amorphous InGaZnO4 (cooled at 3 K/ps), Ga atom (bonded to 4 O; 3.25 Å from the defect) at an O vacancy holding one H (charge +1; as H on metal; the missing O was bonded to 1 In and 2 Ga; nearest metals Ga at 1.5 Å, Ga at 2.0 Å, In at 2.5 Å, In at 3.2 Å and Ga at 3.6 Å); HSE06 on r²SCAN geometries (remark: such values missed their lab check; a learned potential made the glass; includes a lasting rearrangement of the glass; the sign means little, as η is near 1); C_Q (e²qQ/h) of ⁷¹Ga: 22.3 MHz
Rh7B3 [P63mc, hexagonal], structure optimized with r2SCAN; LAK; v_F (Fermi-surface average): 1.82 ×10⁵ m/s
Si dangling bond (backed by three Si) with added OH near the interface of HfO2 on Si(001), 0.7 Å into the silicon from its lower (001) interface with HfO2 (interface 2); r²SCAN (remark: one site in one model; shallow levels aren't counted; a lower structure may be missing; the passivant also bonds to other atoms; a nearby site is lower; a lower state of another sort isn't counted); stable charge q for E_V ≤ E_F ≤ E_C of Si: 0.00 e
TiCl4 on a clean Ge(111) slab with a (2×2) adatom–rest-atom structure, molecular adsorption, coverage 0.60 nm⁻²; r²SCAN+rVV10 (remark: at best metastable, as a reacted form is lower in r2SCAN+rVV10); shortest bond from adsorbate Ti to surface Ge: 2.85 angstrom; maximum change in Ti–Cl bond length upon adsorption: 0.055 angstrom
gaseous WOCl4(OMe2), name: tetrachloro(dimethyl ether)oxotungsten; B2GP-PLYP-D3(BJ)//ωB97X-D3(BJ) (remark: not checked against measurements); vertical IE: 10.59 eV; adiabatic ionization potential: 9.71 eV; vertical electron affinity EA_v: 2.87 eV; EA (adiabatic): 3.15 eV; vertical electron detachment energy of the anion: 3.32 eV
C [Fd-3m, cubic], substitutional S on the C site at the (111) intrinsic stacking fault, q = 0; r²SCAN (VASP); relaxation volume far from the fault: 8.5 Å^3
TiN [Fm-3m, cubic], H_i migration, without tunneling correction; PBEsol + harmonic transition-state theory on rescaled r²SCAN geometries and vibrations (remark: not checked against measurements); log10 diffusivity (m²/s, T = 100 °C): -10.7; log10 diffusivity (m²/s, T = 400 °C): -8.7; log10 diffusivity (m²/s, T = 800 °C): -7.9; diffusion E_a (local Arrhenius slope, 400 °C): 0.31 eV; log₁₀[D₀/(m² s⁻¹)] at 400 °C: -6.4
one F atom replacing one O atom in amorphous In-Ga-Zn oxide (In:Ga:Zn atomic ratio 2:3:1), at an O site originally bonded to Ga at 1.86 Å, In at 2.05 Å, Ga at 2.23 Å; HSE06 (remark: a learned potential made the glass; not checked against measurements; one site in one model; may include the glass's own relaxation); charge-state transition level (−/+) under the CBM: -0.11 eV
polar orthorhombic (Pca21) Hf0.5Zr0.5O2 with Sb on 12.5% of the cation sites and compensating vacancies on 3.12% of the O sites, zero pressure, single Hf14Zr14Sb4O62 SQS realization, uniform (no nucleation or domain walls) switching via Pbcm with through-plane O displacement past the cations; r²SCAN+rVV10 (remark: this method missed its lab check; real films switch at far lower fields); intrinsic coercive field from max. dE/dP along the path, forward switching: 17.2 MV/cm; homogeneous-switching coercive field from the path's steepest slope, backward: 13.9 MV/cm
β-Si3N4(0001) functionalized with NH2 at 6.0/nm² and NH at 6.0/nm², loss peak (mostly the antisymmetric N-H stretch of weakly hydrogen-bonded NH2 bonded to Si) in the infrared difference spectrum (after less before, reacting groups only, field normal to the surface, 20 cm-1 line width) of the step N-H* + HfCp(NMe2)3 → N-Hf(C5H5)(NMe2)2* + HNMe2, cell area 1.5 nm²; r²SCAN+rVV10 (remark: not checked against measurements; the product may have lower forms); IR band strength lost per cell, taken as that of one line with the same peak amplitude: 4.8 km/mol
monoclinic (P21/c) Hf0.5Zr0.5O2 with Dy on 6.25% of the cation sites and compensating vacancies on 1.56% of the O sites, stress-free, one quasi-random Hf15Zr15Dy2O63 cell; HSE06; mean static dielectric constant at fixed strain: 17.9; smallest principal component of the clamped static dielectric tensor: 15.5; intermediate principal clamped static permittivity ε^S: 18.3; maximum principal value of the clamped static dielectric tensor (constant strain): 19.8
Si(100)-p(2×2) (clean, buckled dimers), C atom (in C4H10Ga; bonded to 3 H and C; one of 2 alike) of reacted GaEt3 (split into C4H10Ga (on Si) and C2H5 (on Si)), θ = 0.85 nm⁻²; HSE06 ΔSCF on r²SCAN+rVV10 geometries (remark: its lab check passed, but had no case like this; other products may be lower); C 1s XPS binding energy referred to the vacuum level of the surface before adsorption and calibrated to a single measured peak: 289.48 eV
wurtzite AlN with Sr on 4.17% of the cation sites and Hf on 4.17% of the cation sites, stress-free, one quasi-random Al44Sr2Hf2N48 cell; LDA; static k value perpendicular to the c-axis at fixed strain: 8.74; c-axis static dielectric constant, strain-clamped: 11.24
one F atom replacing one O atom in amorphous In-Ga-Zn oxide (In:Ga:Zn atomic ratio 1:3:6), O site with Ga–O = 1.93 Å and Zn–O = 1.96, 1.99, 2.05 Å before defect formation, E_F = E_CBM, chemical potentials from ½F2 and ½O2; HISS (remark: a learned potential made the glass; not checked against measurements; one site in one model); defect formation energy, q = +1: -0.15 eV; defect formation energy, q = -1: 1.36 eV
H_i in a-In-Ga-O (In:Ga = 1:5), simulation cell of 180 atoms, sample ID 3; r²SCAN + transition-state theory (remark: a learned potential made the glass; the activation energy is too high, to judge by measurements); log₁₀(D / cm² s⁻¹) in charge state +1 at 100 °C: -21.7; log₁₀(D / cm² s⁻¹) in charge state +1 at 200 °C: -17.2; log₁₀(D / cm² s⁻¹) in charge state +1 at 300 °C: -14.3; log₁₀(D / cm² s⁻¹) in charge state +1 at 400 °C: -12.3
Ru(0001)-p(2×2)-O (θ = 1/4, hcp sites), C atom (bonded to 3 H and Si; one of 3 alike) of intact adsorbed trimethyl(pyrrolidino)silane, θ = 0.99 nm⁻²; r²SCAN ΔSCF on r²SCAN+rVV10 geometries (remark: not checked against measurements; the hole is probably overscreened in this small cell; a charge-transfer final state, so the main line may lie higher); core-level C 1s binding-energy shift (relative to C bonded to 3 H and Si in gaseous SiMe3(NC4H8), after adding the adsorbate-free surface's work function): 0.39 eV; final-state (screening) part of the C 1s shift (relative to C bonded to 3 H and Si in gaseous SiMe3(NC4H8), after adding the adsorbate-free surface's work function): -0.99 eV